According to r2SCAN shifted to the HSE06 gap, RbTlSnF6 (P-31c) has a refractive index at 589 nm (E ⊥ c) of 1.57 and a nc(589 nm) of 1.59.